r2SCAN run on CoMgLa₂ (No. 12), (100)-oriented surface, Mg-terminated, with Mg beneath finished: work function φ = 3.44 eV